Li6UZr2N6 (lithium uranium zirconium nitride) [P-31m] / r²SCAN / ΔEf: -1.24 eV per atom
Nb3Co2Au3 intermetallic [Pmma] / r²SCAN / ΔEf: -0.03 eV per atom
Be5Sb2Te4 [C2221] / r²SCAN+rVV10 / ΔEf: -0.29 eV per atom
B16IO48Rh15 [P-1] / B3LYP / ΔEf: -1.77 eV per atom